Computed values

NaCrSe₂ in R3̄m, #166
functional: derived from ABINIT (r²SCAN) and from the RPA on formation and cohesion (on r²SCAN's orbitals)
formation energy difference (RPA − DFT): 0.06 eV atom⁻¹

Sr2HfRuO6 in I4/m
functional: derived from our DFT code (r²SCAN) and from the RPA on formation and cohesion (on r²SCAN's orbitals)
formation energy difference (RPA − DFT): 0.05 eV atom⁻¹

SrNiF₆ in P4₂/mcm, #132
functional: derived from our DFT code (r²SCAN) and from the RPA on formation and cohesion (on r²SCAN's orbitals)
formation energy difference (RPA − DFT): 0.22 eV atom⁻¹

cobalt phosphoselenide in Pmn2₁, #31
functional: derived from our DFT code (r²SCAN) and from the RPA on formation and cohesion (on r²SCAN's orbitals)
formation energy difference (RPA − DFT): -0.02 eV atom⁻¹

B2 ScCu in Pm3̄m, #221
functional: derived from VASP (r²SCAN) and from the RPA on formation and cohesion (on r²SCAN's orbitals)
formation energy difference (RPA − DFT): 0.00 eV atom⁻¹

ScPtAs in F-43m
functional: derived from our DFT code (r²SCAN) and from the RPA on formation and cohesion (on r²SCAN's orbitals)
formation energy difference (RPA − DFT): 0.09 eV atom⁻¹

Sc₃SiS₂ in Immm, #71
functional: derived from our DFT code (r²SCAN) and from the RPA on formation and cohesion (on r²SCAN's orbitals)
formation energy difference (RPA − DFT): 0.07 eV atom⁻¹

Sc2VON2 in P-3m1
functional: derived from VASP (r²SCAN) and from the RPA on formation and cohesion (on r²SCAN's orbitals)
formation energy difference (RPA − DFT): 0.16 eV atom⁻¹